Calculated properties

A Zn atom (neighbours O at 2.02, 2.03 and 2.12 Å; H at 1.66 Å; nearest metal Zn at 2.80 Å; 1.54 Å from the defect) at an O vacancy holding one H (charge +1; as H on metal; the missing O was bonded to 1 In and 2 Zn; nearest metals Zn at 1.5 Å, Zn at 1.6 Å, In at 2.5 Å, Ga at 2.9 Å and Zn at 3.4 Å) in underdense amorphous InGaZnO4 of density 5.53 g/cm³ was studied in HSE06 ΔSCF on r2SCAN geometries (remark: not checked against measurements; a learned potential made the glass; without the cell's charged background, about 0.2 eV higher per unit of positive charge), where its Zn 2p XPS binding energy shift vs. the mean over Zn atoms in the defect-free film equals 0.41 eV.